First-principles data

When AgAl₈Pd₆PtSr₄ [I4̄2m] is calculated with optPBE-vdW (remark: doubtful: it includes the strain energy of another functional's geometry), the ΔH_mix relative to Sr₂PtPd₃Al₄ (P4̄m2) and Sr₂AgPd₃Al₄ (P4̄m2) is -0.998 meV atom⁻¹.
We ran HSE06 on the (0 1 0) HgS₃Zn₂ surface [Fdd2] (5.9 Å thick film) and found that its electron affinity is 3.60 eV.
When the point defect In_Al (site 1 of 3) in Al₃AuNi₄ [P4/mmm] (sublattice concentration 1/12) is calculated with r²SCAN, the substitution energy is 1.79 eV.
When the point defect Ni_Sn in rutile tin dioxide (sublattice concentration 1/8) is calculated with PBEsol, the substitution energy is 4.45 eV.
When Al₄Co₅NiTa₂ [I4/mmm] is calculated with MACE-MPA-0 (machine-learned potential), the Voigt–Reuss–Hill shear modulus is 81.04 GPa, the isotropic Young's modulus in the Voigt–Reuss–Hill (VRH) scheme is 212.9 GPa, the largest normal-mode wavenumber at the simulation cell's Brillouin-zone center is 347.7 cm-1, the ΔH_mix relative to TaCo₃Al₂ (P4/mmm) and TaNi₃Al₂ (P4/mmm) is 0.465 meV atom⁻¹, the ν (Hill average) is 0.314 and the polycrystalline longitudinal sound velocity is 5.743 km s⁻¹.
When a (100) slab of Pd₂Zn₅ (ca. 13 Å thick, outermost zinc exchanged for lithium) is calculated with r²SCAN, the mean density of states in a window of roughly ±0.2 eV centred on EF is 0.318 states/eV per atom.
When the (112̄0) CScSeY surface [R3m] (7.1 Å thick film) is calculated with EV93, the calculated bandgap energy is 1.17 eV.
We ran r²SCAN on the point defect Cd_In (site 5 of 5) in ordered In₀.₈₇₅Ga₀.₁₂₅Te [C2] (sublattice concentration 1/14) and found that its calculated ε(lowest unoccupied) − ε(highest occupied) is 0.000 eV.
We ran r²SCAN on the (1 0 1) Co₃TaTi₂ surface [P4/mmm] (5.5 Å thick film) and found that its E_vac − EF is 3.78 eV.
We ran HSE06 on a (110) film of Hf4C3N (about 11 Å thick ({100} on the underlying cubic axes), with Si for the outermost C) and found that its E_vac − EF is 4.43 eV.
When the point defect V_Li× in lithium hydrogen selenide [Cc] (relative to the pure elements, supercell of 72 atoms) is calculated with MS-PBEl (remark: doubtful: it includes the strain energy of another functional's geometry), the ΔEf is 3.61 eV.
When Mo substituting for V (site 2 of 2) in YInV2O8 [I-4m2] (1 in 8) is calculated with PBEsol, the calculated largest gap near EF is 2.566 eV and the calculated ε(lowest unoccupied) − ε(highest occupied) is 0.000 eV.
We ran PBEsol on the (11-20) surface of BaSrCl4 [R-3m] (7.5 Å film) and found that its electron affinity is 1.40 eV.
We ran r2SCAN+D3(BJ) on the point defect Inᵢ× in ordered InSbSe₀.₅Te₂.₅ [Cm] (30-site supercell) and found that its mean density of states in a window of roughly ±0.4 eV centred on EF is 0.290 states/eV per atom.
We ran r²SCAN on the point defect P_Mg in wurtzite magnesium telluride (sublattice concentration 1/24) and found that its substitution energy is 4.35 eV.
We ran BLYP on the point defect Lu_Pt in L10 CoPt [P4/mmm] (sublattice concentration 1/16) (remark: doubtful: it includes the strain energy of another functional's geometry) and found that its substitution energy is -0.94 eV.